DFT results

NbTaLi2O6 (C2, monoclinic), -3% biaxial strain in the (001) plane by PBE → volume per atom 11.7 Å3/atom